DFT results

Within r2SCAN+rVV10, GeSbAsSe4 in R3m is found to have a hole effective mass in the heaviest direction of 0.47 m_e, a VB1–VB2 splitting at the VBM of 1.36 eV, a minimum energy separation to the next conduction band for states near the CBM of 0.33 eV, a smallest energy separation to the next band among states near the valence band maximum of 0.59 eV and a m*_max (electrons and holes, all directions) of 0.56 m_e. Within PET-MAD, harmonic (on a structure that the potential relaxed and DFT didn't), Zr2Te3I in P3m1 is found to have a lowest Γ-point optical phonon frequency from a machine-learned potential (negative if imaginary) of 17 cm-1, a MLIP highest zone-center phonon frequency without the non-analytical correction of 228 cm-1, a minimum phonon frequency over cell-doubling q-points with a machine-learned interatomic potential (negative values denote imaginary frequencies) of -43 cm-1, a largest imaginary phonon frequency from a machine-learning potential (given as negative, 0 if none) of -53 cm-1 and a maximum phonon frequency (machine-learning potential) of 228 cm-1. NaAg2Cl3 in I4/mmm was studied in r2SCAN, of the electrons alone, where its refractive index equals 1.939 and its n_max − n_min equals 0.033. Within Boltzmann equation in PET-MAD, on a structure that the potential relaxed and DFT didn't, K3AuGe4 in Pmmn (temperature: 300) is found to have a directionally averaged lattice contribution to the thermal conductivity at 300 K (MLFF + BTE) of 0.67 W/(m·K), a maximum directional lattice thermal conductivity κ_lat at T = 300 K (BTE with MLIP force constants) of 0.98 W/(m·K), a κ_L along the lowest-κ direction at 300 K (MLIP, BTE) of 0.46 W/(m·K), a κ_L anisotropy (max/min) at 300 K from the phonon BTE with an ML potential of 2.13, a direction-averaged LTC in the isotopically pure limit at 300 K (MLP-based phonon BTE) of 0.67 W/(m·K) and a mode-averaged relative phonon linewidth ⟨Γ/ω⟩ (MLFF + BTE, 300 K) of 5.6 %. Within r2SCAN, AuGaP4 in C2221 is found to have an atomic volume of 20.3 Å³ per atom. Within r2SCAN+rVV10, LaCu2Si2 in I4/mmm is found to have an atomic volume of 16.9 Å³ per atom. RbGeH3 in Cm was studied in r2SCAN+rVV10, where its calculated min. direct gap equals 3.13 eV. SrS2 in I4/mcm was studied in r2SCAN+D3, where its atomic volume equals 23.6 Å³ per atom. Within HSE06+D3, InSb2Se4Br in C2/m is found to have an E_form of -0.48 eV atom⁻¹. Within r2SCAN, Li2LaTe2 in P-3m1 is found to have an atomic volume of 27.4 Å³ per atom. AlB2 in P6/mmm was studied in derived from VASP (r2SCAN) and from harmonic phonons (PBEsol), where its harmonic volumetric specific heat at 298 K calculated with PBEsol equals 3.12 MJ/(m³·K). Within r2SCAN+rVV10, for the best-conducting or the mean polarisation, BaAc2Te2Se in Immm is found to have an energy of the lowest-lying plasmon mode for the most conducting or the mean polarization of 1.86 eV.